Computed values

* nickel substitution for tungsten at the WSi2(110)/Si(111) interface, 1.95 x 10^14 cm^-2: DFT-HSE06 (remark: another sort of site lies lower; the contact is strongly strained; a lone dopant may differ; an idealized interface; the same calculation in r2SCAN failed its lab check) energy of the Si-site substitutional defect in the first atomic layer on the WSi2 side, relative to the primary interface site -1.02 eV, site energy when replacing tungsten in the second atomic layer of WSi2, with the main interface site taken as zero 0.00 eV, energy for W-site substitution in the WSi2 interior with respect to the main interfacial site 1.08 eV
* N substituting for Si at the type-B NiSi2(111)/Si(111) interface, 1.95 x 10^14 cm^-2: DFT-HSE06 (remark: another sort of site lies lower; an idealized interface; the same calculation in r2SCAN failed its lab check) ΔE vs. main interface site (Si site, Si interior) 0.13 eV, site energy when replacing a host atom in the third silicon atomic layer, with the main interface site taken as zero 0.19 eV, energy of an interstitial at the interface relative to the main interface site -0.70 eV, energy at the substitutional site in the second Si atomic layer relative to the main interface site 0.00 eV, energy for Si-site substitution in the NiSi2 interior with respect to the main interfacial site 0.67 eV
* S in place of Si at the interface of β-Si3N4 on Si(111), 1.95×10¹⁴ per cm²: DFT-HSE06 (remark: another sort of site lies lower; a lone dopant may differ; an idealized interface; this method failed its lab check) ΔE vs. main interface site (Si site, Si interior) 0.91 eV, site energy when replacing a host atom in the third silicon atomic layer, with the main interface site taken as zero 0.02 eV, energy at the substitutional site in the second Si atomic layer relative to the main interface site 0.00 eV, relative energy of the impurity substituting for N at the interface, referenced to the main interface site -0.71 eV, substitutional impurity energy on the Si site in bulk β-Si3N4, relative to the main interface site 7.77 eV
* beryllium occupying Ge or Si lattice sites at the interface of Si0.5Ge0.5 on (111)-oriented silicon, 1.95 x 10^14 cm^-2: DFT-r2SCAN (remark: the alloy is an ordered stand-in) ΔE vs. main interface site (Si site, Si interior) 0.57 eV, substitutional dopant energy in the sixth silicon atomic layer from the interface, referenced to the primary interface site 0.57 eV, site energy when replacing a host atom in the third silicon atomic layer, with the main interface site taken as zero 0.53 eV, energy on the substitutional site in the first atomic layer of Si relative to the main interface site 0.32 eV, energy of the Si-site substitutional defect in the first atomic layer on the Si0.5Ge0.5 side, relative to the primary interface site 0.04 eV, site energy when replacing germanium in the second atomic layer of Si0.5Ge0.5, with the main interface site taken as zero 0.08 eV
* sulfur replacing germanium or silicon at the interface of NiSi0.5Ge0.5(010) on Si0.5Ge0.5(001), 1.62 x 10^14 cm^-2: DFT-r2SCAN (remark: a lone dopant may differ; an idealized interface; this method failed its lab check) energy of the Si-site substitutional defect in the first atomic layer on the NiSi0.5Ge0.5 side, relative to the primary interface site 0.12 eV, site energy when replacing silicon in the second atomic layer of NiSi0.5Ge0.5, with the main interface site taken as zero 0.44 eV, site energy when replacing germanium in the second atomic layer of NiSi0.5Ge0.5, with the main interface site taken as zero 0.00 eV, energy for Ge-site substitution in the NiSi0.5Ge0.5 interior with respect to the main interfacial site 0.66 eV
* O incorporated on the P sublattice at the In0.5Al0.5P-on-In0.5Ga0.5P(001) interface, 1.55 x 10^14 cm^-2: DFT-HSE06 energy for P-site substitution in the In0.5Ga0.5P interior with respect to the main interfacial site 0.89 eV, site energy when replacing phosphorus in the second atomic layer of In0.5Al0.5P, with the main interface site taken as zero 0.00 eV, energy for P-site substitution in the In0.5Al0.5P interior with respect to the main interfacial site 0.01 eV
* sulfur occupying Ge or Si lattice sites at the interface of Si0.5Ge0.5 on (110)-oriented silicon, 1.19 x 10^14 cm^-2: DFT-HSE06 (remark: the alloy is an ordered stand-in) ΔE vs. main interface site (Si site, Si interior) 0.10 eV, energy of the Ge-site substitutional defect in the first atomic layer on the Si0.5Ge0.5 side, relative to the primary interface site 0.00 eV, energy of an interstitial at the interface relative to the main interface site -0.28 eV, site energy when replacing germanium in the second atomic layer of Si0.5Ge0.5, with the main interface site taken as zero 0.02 eV, energy for Ge-site substitution in the Si0.5Ge0.5 interior with respect to the main interfacial site -0.04 eV
* As in place of Si at the interface of NiSi(212) on Si(001), 1.69×10¹⁴ per cm²: DFT-HSE06 (remark: a nearly equal site gives another shift; the contact is strongly strained; an idealized interface; the same calculation in r2SCAN failed its lab check) ΔE vs. main interface site (Si site, Si interior) 0.78 eV, site energy when replacing a host atom in the third silicon atomic layer, with the main interface site taken as zero 0.11 eV, energy at the substitutional site in the second Si atomic layer relative to the main interface site 0.00 eV, energy on the substitutional site in the first atomic layer of Si relative to the main interface site 0.04 eV, energy for Si-site substitution in the NiSi interior with respect to the main interfacial site 0.83 eV